Computed values

* Al3 Cd1 Ge2 La3 in P-62m: PET-MAD-S 1.6 (machine-learned potential) bulk elastic modulus 67 GPa
* C1 Hf3 O2 in I4/mmm: SevenNet-l3i5 (machine-learned potential) bulk elastic modulus 264 GPa
* Ba2LaS3 in P-3m1: HSE06 bulk elastic modulus 56 GPa
* Al1 In2 N4 Y1 in P-42m: PET-OMat-S (machine-learned potential) bulk elastic modulus 129 GPa